{"formula": "GeO₂", "sg": "I4/m", "xc": "a fit to the RPA's screening (on r2SCAN's bands)", "screening wavenumber [Å⁻¹]": 1.43}
{"formula": "CuGaO₃", "sg": "R-3m", "xc": "DFT-r2SCAN", "formation enthalpy [eV/atom]": -1.25}
{"formula": "Ba3HfSe5", "sg": "P63/mcm", "xc": "DFT-r2SCAN", "formation enthalpy [eV/atom]": -2.00}
{"formula": "Nb₂V₄InSn", "sg": "P4/mmm", "xc": "DFT-r2SCAN", "cell volume per atom [Å³ per atom]": 16.8}